Computed values

1. ilmenite-type ZnGeO3 (R-3), (11-20) biaxial strain, ε = -0.75%: DFT (LDA) calculated direct band gap 2.637 eV
2. rhombohedral NbKO3, shear strain of +0.75% between the [11-20] and [1-100] directions: DFT-HSE06 calculated direct band gap 4.895 eV, ΔE vs. the undeformed cell 0.200 meV atom⁻¹, tangential stress 0.661 GPa
3. TiHf2GeO8 (Cmmm): evGW0@PBEsol calculated direct band gap 4.010 eV
4. SbNS2Cl6 (Immm), at p = 2 GPa: DD-RSH-CAM calculated direct band gap 3.563 eV